DFT results

Q: What does SevenNet-0 (machine-learned potential) give for ordered CoGe0.25Si0.75 (space group #26) (remark: without LO-TO splitting)?
A: The maximum zone-center phonon frequency (no LO-TO splitting) is 385 cm-1.

Task: estimate the SevenNet-0 (machine-learned potential) result for Au6BSi2 (space group #189) (remark: without LO-TO splitting).
Answer: maximum zone-center phonon frequency (no LO-TO splitting) 425 cm-1

Task: estimate the PBEsol result for SiSn (space group Pmma) (remark: without LO-TO splitting).
Answer: maximum zone-center phonon frequency (no LO-TO splitting) 409 cm-1

Task: estimate the GFN1-xTB (tight binding) result for ordered Ge0.375Si0.625 (space group #35) (under 2 GPa) (remark: without LO-TO splitting).
Answer: maximum zone-center phonon frequency (no LO-TO splitting) 455 cm-1